First-principles data

formula; symmetry; system; functional; remark; result
monoclinic Zn4AlVO8; P2/m; uniaxial strain ε = +0.8% along [001]; GGA-PBE; -; "a 5.236 Å; lattice parameter b 2.975 Å; c lattice constant 9.502 Å; crystal density 5.258 g/cm³; avg. NN distance r_NN 1.907 Å; shortest Al nearest-neighbour distance 1.927 Å"
orthorhombic Sn7Si3; Imm2; under biaxial strain of -2% in the (001) plane; GGA-PBEsol; -; "a 3.735 Å; lattice parameter b 5.577 Å; c lattice constant 22.62 Å; crystal density 6.451 g/cm³; avg. NN distance r_NN 2.740 Å; shortest Sn nearest-neighbour distance 2.733 Å"
monoclinic In4P3As; Cm; -; r²SCAN; -; calculated bandgap 0.82 eV
orthorhombic Ba2TiSnO6; Pmm2; under biaxial strain of -0.5% in the (010) plane; GGA-PBE; doubtful; hole conductivity effective mass (directional harmonic mean) 1.116 m0